Q: What does MS1 give for the neutral point defect As_i in InGaAs2 (space group R3) (32-atom cell, from the pure elements) (remark: doubtful: it includes the strain energy of another functional's geometry)?
A: The ΔEf is 2.1 eV.

Q: What does r²SCAN+SOC give for a neutral Si vacancy (site 5 of 6) in SnGeSi6 (space group P3m1) (32-atom cell, from the pure elements) (remark: doubtful: it includes the strain energy of another functional's geometry)?
A: The ΔEf is 2.3 eV.

Task: estimate the PBEsol result for a neutral Ni-on-Mo antisite (6-fold site) in Mo9NiSi6 (space group C2) (32-atom cell, from the pure elements).
Answer: ΔEf -0.8 eV

Task: estimate the PBEsol result for the neutral point defect Ba_Sr in Ba2SrCa (space group F-43m) (32-atom cell, from the pure elements).
Answer: ΔEf 0.0 eV

Task: estimate the r²SCAN+rVV10 result for the neutral point defect H_i in GaAlP2 (space group P3m1) (36-atom cell, from the pure elements) (remark: doubtful: it includes the strain energy of another functional's geometry).
Answer: ΔEf 2.0 eV

Task: estimate the PBEsol result for the neutral point defect V_P (next to 4 Mn) in La2Mn3RhP4 (space group P-4m2) (30-atom cell, from the pure elements) (remark: doubtful: the cells may be in different spin or electronic states, so their differences needn't come from the stated change).
Answer: ΔEf 4.6 eV

Q: What does HSE06 give for the neutral point defect Ag_Te (4-fold site) in ScAgTe2 (space group R3m) (28-atom cell, from the pure elements) (remark: doubtful: it includes the strain energy of another functional's geometry)?
A: The ΔEf is 3.7 eV.

Q: What does r²SCAN give for the neutral point defect Cd_i in CsCd4P3 (space group P4/mmm) (32-atom cell, from the pure elements)?
A: The ΔEf is 2.4 eV.

Task: estimate the HSE06 result for the neutral point defect Te_Ag in AgAlSiTe4 (space group I-4) (35-atom cell, from the pure elements) (remark: doubtful: it includes the strain energy of another functional's geometry).
Answer: ΔEf 2.3 eV

Task: estimate the PBEsol result for the neutral point defect V_O (4-fold site) in BaCoSe2O8 (space group R-3) (36-atom cell, from the pure elements).
Answer: ΔEf 1.3 eV

Task: estimate the r²SCAN+rVV10 result for the neutral point defect H_i in Cd4FeOSe4 (space group I-4) (30-atom cell, from the pure elements) (remark: doubtful: it includes the strain energy of another functional's geometry).
Answer: ΔEf 0.6 eV

Q: What does PBEsol give for the neutral point defect v_V (site 1 of 5) in V12CuGe3 (space group Pmmm) (32-atom cell, from the pure elements)?
A: The ΔEf is 2.1 eV.

Task: estimate the HSE06 result for the neutral point defect V_Zr (site 4 of 4) in Zr4NbCN4 (space group R3m) (30-atom cell, from the pure elements) (remark: doubtful: it includes the strain energy of another functional's geometry).
Answer: ΔEf 5.3 eV

Task: estimate the PBEsol result for a neutral Pd vacancy (11-fold site) in MnPd5Si (space group P4/mmm) (28-atom cell, from the pure elements).
Answer: ΔEf 1.8 eV

Task: estimate the rev-vdW-DF2 result for a neutral Si vacancy (site 1 of 2) in SnSi3C2Ge2 (space group Fmm2) (32-atom cell, from the pure elements) (remark: doubtful: it includes the strain energy of another functional's geometry).
Answer: ΔEf 0.1 eV

Task: estimate the TM result for a neutral H interstitial in Cd2SeTe (space group P3m1) (36-atom cell, from the pure elements) (remark: doubtful: it includes the strain energy of another functional's geometry).
Answer: ΔEf 1.6 eV

Q: What does LDA give for the neutral point defect Te_i in Cd6Se5Te (space group Pmm2) (24-atom cell, from the pure elements) (remark: doubtful: it includes the strain energy of another functional's geometry)?
A: The ΔEf is 1.5 eV.

Task: estimate the LDA result for a neutral Se-on-Ge antisite (site 6 of 6) in Ge6SSe4Te (space group P1) (24-atom cell, from the pure elements) (remark: doubtful: it includes the strain energy of another functional's geometry).
Answer: ΔEf 1.4 eV

Task: estimate the HSE06 result for the neutral point defect Au_Pd in Ba3Pd4Au4 (space group I-42m) (33-atom cell, from the pure elements) (remark: doubtful: it includes the strain energy of another functional's geometry).
Answer: ΔEf 0.2 eV

Task: estimate the GAM result for the neutral point defect V_N (next to 3 Nb and 3 Ti) in TiNbWN3 (space group P3m1) (24-atom cell, from the pure elements).
Answer: ΔEf 3.0 eV

Q: What does PET-OMat-S (machine-learned potential) give for the neutral point defect V_Ca (5-fold site) in Ca5Ge3 (space group I4/mcm) (32-atom cell, Ge-rich)?
A: The ΔEf is 1.1 eV.

Task: estimate the LDA result for the neutral point defect O_i in Rb2As3 (space group Fmmm) (30-atom cell, Rb-rich) (remark: doubtful: it includes the strain energy of another functional's geometry).
Answer: ΔEf -2.5 eV

Q: What does PBEsol give for the neutral point defect Si_Bi in Sc5Si2Bi (space group Fmmm) (32-atom cell, from the pure elements)?
A: The ΔEf is 0.0 eV.

Q: What does PET-MAD-S 1.6 (machine-learned potential) give for the neutral point defect Al_i in In5Al2P4Sb3 (space group Cm) (42-atom cell, from the pure elements)?
A: The ΔEf is 2.1 eV.